Computed values

formula; space group; case; method; remark; εs; experiment
Bi₂GaO₄F; C2/m; -; r2SCAN+D3(BJ); -; 62; -
Ca2Na2SeTeF2; P4mm; -; DFT (r2SCAN); -; 15; -
Zr3GeO8; I-42m; -; DFT (PBEsol); -; 25; -
Mg₃SeS₂; Cmcm; -; r2SCAN+D4; -; 14; -
LaCoH6; R-3m; -1% biaxial strain in the (0001) plane; DFT (PBEsol); -; 27; -
HfSn3O8; P-4m2; -; DFT (r2SCAN); -; 10; -
Ba₂MgB₂O₆; R-3m; -; r2SCAN+D4; -; 11; -
K₂SrTa₂O₇; I4/mmm; -; DFT (r2SCAN); -; 42; -
KCuCl₂; I-42d; -; r2SCAN+D4; -; 8; -
Rb₂Cd₂F₄BrCl; I4mm; -; r2SCAN+D4; -; 5; -
ordered In₀.₅Al₂.₅N₂As; R3; (0001) in-plane biaxial strain of +1.6%; DFT (PBEsol); -; 14; -
ScAl₄Sb₅; I-4; -; DFT (PBEsol); -; 14; -
HfZr₂SiO₈; P-42m; with the lattice vectors of HfZr₂TiO₈; DFT (r2SCAN); -; 21; -
Cd₅In₂S₈; I-4m2; -; DFT (PBEsol); doubtful; 10; -
PoGa₂S₄; I4/m; (001) in-plane biaxial strain of +2.4%; DFT (r2SCAN); -; 13; -
CaGeTe2; R-3m; at 4 GPa; DFT (PBEsol); -; 31; -
ordered Al₁.₅Ga₂.₅CO₄; P1; -; DFT (r2SCAN); -; 7; -
Mg₂SiSe₄; Fd-3m; -; r2SCAN+D3(BJ); doubtful; 13; -
Cs₂CdS₂; Ibam; (010) in-plane biaxial strain of -1.6%; DFT (r2SCAN); -; 8; -
Fr2LuAgBr6; Fm-3m; +0.75% uniaxial strain along [110]; DFT (r2SCAN); -; 9; -
Cs₂PdH₄; P4₂/mnm; +3.6% strain along the [001] axis, no transverse cell relaxation; DFT (PBEsol); -; 6; -
RbAu3S2; P-3m1; -; DFT (PBEsol); -; 10; -
TiSi₃C₄; P3m1; -; GAM; -; 14; -
Ba3Al3Ge2SbO14; P321; on the lattice of Ba3Ga3Ge2SbO14; DFT (PBEsol); -; 11; -
ordered K₀.₅Na₀.₅CaClBr₂; Amm2; -; DFT (r2SCAN); -; 8; -
ordered Mg₀.₅Zn₀.₅BeSe₂; I-4; -; DFT (LDA); -; 9; -
Ba2HFI2; P-4m2; +1.6% uniaxial strain along [110]; DFT (r2SCAN); -; 10; -
Ba₂InO₃Br; P4/nmm; -; r2SCAN+D3(BJ); -; 19; -
Sr₂MgPbTe₄; P2/m; -; DFT (r2SCAN); -; 22; -
10H-ZnS; -; (11-20) in-plane biaxial strain of +1.5%; DFT (PBEsol); -; 9; unstrained ZnS (zincblende, F-43m): static permittivity 8.1
NaLiCdO₂; P3m1; (11-20) in-plane biaxial strain of -1.5%; DFT (r2SCAN); -; 10; -
Cd2SiO4; I4/mmm; -; DFT (PBEsol); -; 27; -